Compound & Symmetry & System & experimental value & Method & Remark & Result \\
\hline
Mn4B3N & P-6m2 & - & - & r²SCAN & - & enthalpy of formation 0.0 eV/atom \\
FeNi2Bi & Pmma & - & - & r2SCAN+rVV10 & - & largest atom-resolved magnetic moment 3.16 μ_B; absolute spin polarisation at the Fermi level 38 % \\
Be(NO3)F & P212121 & - & - & r2SCAN+rVV10 & - & volume per atom 14 Å³ per atom \\
Mn2RhIr & Cmmm & - & - & r²SCAN & - & energy release (−ΔE) on reactive uptake of F2 7.88 eV per molecule; relative mass taken up as F2 in the first step 8.0 % \\
Cu2HfO5 & C2/m & - & - & r²SCAN & - & ρ 6.81 g/cm3; formation energy ΔE_cp relative to the most competing phases 277 meV atom⁻¹; cohesion energy 5.08 eV/atom; DOS at the Fermi level 0.18 per eV per atom \\
TaMoFe4 & P63mc & - & - & r²SCAN & - & volume per atom 13 Å³ per atom \\
fcc FeH & - & (3 1 1) face & - & r²SCAN & - & work function φ 4.2 eV \\
Ag2ZnSiS4 & Pmn21 & - & Ag2ZnSiS4 (Pc): optical gap = 3.28 eV & r²SCAN & - & calculated band gap E_g 1.9 eV \\
Fe4Ru7PdSn4 & P-43m & - & - & r²SCAN & - & enthalpy of formation -0.1 eV/atom \\
Na4Cd2Bi2O & I4/mmm & (101) surface & - & r2SCAN+rVV10 & may be polar & surface energy 0.6 J m⁻² \\
Hf3FeCo2N & Fd-3m & j: 1.05, double counting: fixed, kelvin: 600 & - & r2SCAN+DMFT at 600 K with J = 1.05 eV and a fixed double counting & - & magnetic-ion character at the poorer band edge in DMFT, set to 0 if gapless or if a wide band determines the gap 0.00 % \\
SrI2 & Pnma & - & - & r²SCAN & - & relative total energy ΔE of the rutile structure 20 meV atom⁻¹ \\